DFT results

r2SCAN run on niobium tungsten sulfide NbWS₄, 2D slab, +1.6% in-plane biaxial strain finished: WF = 6.12 eV
PBEsol run on Mg5ZnO6 (Cmmm), -0.5% biaxial strain in the (001) plane finished: cell volume per atom = 9.3 A^3/atom
PBE run on AlB₅P₆ (Cm) finished: a = 5.777 Å, lattice parameter b = 10.02 Å, c lattice constant = 5.768 Å, density = 2.816 g/cm3, nearest-neighbor distance averaged over all atoms = 2.001 Å, ∠(a, c) of the conventional cell = 109.5 °
r2SCAN+D3(BJ)-ATM run on SbP₄TaO₁₀ (Pc) finished: calculated energy gap = 1.92 eV